Calculated properties

At the BLYP level, Al-site In in Al₂Ag₃La (space group P6/mmm) (1/12 substitution) shows an electronic density of states near the Fermi level (within about 0.4 eV) of 0.594 states/eV per atom.
At the LDA level, a neutral Ca vacancy (site 3 of 3) in Ca5Mg (space group P4/mmm) (24-atom cell) shows an electronic density of states near the Fermi level (within about 0.4 eV) of 1.129 states/eV per atom.
According to optB86b-vdW, a neutral N interstitial in MgRuAs (space group Pnma) (24-atom cell) has an electronic density of states near the Fermi level (within about 0.4 eV) of 0.425 states/eV per atom.
According to optB88-vdW, Ni-site Bi in Ni₂HfSi₂ (space group I4/mmm) (with 25% bismuth) has an electronic density of states near the Fermi level (within about 0.4 eV) of 0.470 states/eV per atom.